pristine GaAs(110) surface with −3.0% strain applied in the surface plane, reaction PH3(g) → PH2* + H* (dissociative adsorption; PH2 goes to the Ga atom and H to the As atom) at two bonded surface atoms (bare Ga and bare As), 1.27 nm² surface cell by r2SCAN+rVV10 -> Bader charge of reacting As (TS) -0.61 e, Bader charge of reacting Ga (TS) 0.76 e, Bader charge of reacting P (TS) 0.81 e, Bader charge of reacting H (TS) 0.02 e
Ni3Sn4 (space group C2/m), (110) top surface, current along [001], single crystal with fully diffuse surfaces by r2SCAN + a Boltzmann size-effect model (remark: not checked against measurements; its bulk resistivity comes from a calculation that missed its lab check) -> thin-film resistivity at 295 K and 5 nm thickness 24.7 μΩ·cm, thin-film resistivity at 295 K and 10 nm thickness 19.9 μΩ·cm, thin-film resistivity at 295 K and 20 nm thickness 17.1 μΩ·cm